DFT results

Calculations on a bilayer of MoSiGeN4 (N-Ge-N-Mo-N-Si-N from the bottom) on MoSi2N4 in AbBcBbA BaAcAaB stacking (stacking order: bottom → top, anions: uppercase, in-plane lattices: strained to match) with optB86b-vdW (remark: not checked against measurements) yield an interlayer spacing between the facing atomic planes of 2.846 Å, an electrostatic potential step (vacuum above minus below) of 632.9 mV, an interlayer shear mode of rigid layers of 22.4 cm-1 and an interlayer breathing mode of rigid layers of 33.0 cm-1. With optB86b-vdW, we obtain for a bilayer of BiTeI (Te-Bi-I from the bottom) in AbC AcB stacking (atomic planes listed from the bottom, A/B/C for anions and a/b/c for cations) (remark: not checked against measurements; sensitive to the choice of valence shells) an interlayer spacing between the facing atomic planes of 3.226 Å. With rev-vdW-DF2, we obtain for 2L WSSe (SWSe–SeWS, AbA BcB stacking) (ε_xx = ε_yy = -2%, atomic planes listed from the bottom, A/B/C for anions and a/b/c for cations) (remark: not checked against measurements; sensitive to the choice of valence shells) an interlayer spacing between the facing atomic planes of 3.264 Å.